Calculated properties

DFT-HSE06 predicts that WV in Pm3̄m has a density of electronic states g(E) within roughly 0.2 eV on either side of the Fermi level of 0.707 states/eV per atom and an average band velocity magnitude at E_F of 6.595 10⁵ m/s.
HISS predicts that Hf₃NbCN₃ in P4/mmm has a theoretical E_gap of 0.00 eV.
DFT-r2SCAN predicts that Cd₂MgHg₂ZnS₆ in Cm (-3% (001) biaxial strain) (remark: doubtful) has an average ε_∞ of 5.946 and an orientationally averaged refractive index in the long-wavelength limit of 2.438.
DFT-PBEsol predicts that LiInSSe in I2₁2₁2₁ has a m_h* (harmonic average over directions) of 0.600 m_e, a shear modulus (VRH average) of 14.95 GPa, a modulus of elasticity (Hill average) of 39.44 GPa, a VRH Poisson's ratio of 0.319 and a polycrystalline P-wave velocity of 3.739 km s⁻¹.